Computed values

## Tl₃AsS₃ [R3m]
HSE06@PBE results
calculated E_gap: 1.30 eV

## ordered CdS₀.₅Se₀.₅ [P3m1], +1% biaxial strain in the (0001) plane
GGA-PBEsol results
electron effective mass m*: 0.07 m_0

## Re3Mn3In2C2 [P4mm]
SevenNet-l3i5 (machine-learned potential) results
remark: not the ground state
lowest zone-center optical phonon frequency (negative if imaginary): -45.09 cm-1

## Ni₂Rb₃KO₄ [Amm2], -1.2% biaxial strain in the (001) plane
r²SCAN results
remark: doubtful: it includes the strain energy of another functional's geometry
strain-induced change in total energy: -2.459 meV/atom